Computed values

KLaZr2O6 in Amm2, no. 38; DFT (LDA) (remark: doubtful: it includes the strain energy of another functional's geometry); formation energy per atom: -3.6 eV/atom
W2VSe4Te2 in P3m1, no. 156; r²SCAN+D3(BJ) (remark: doubtful: it includes the strain energy of another functional's geometry); formation energy per atom: -0.5 eV/atom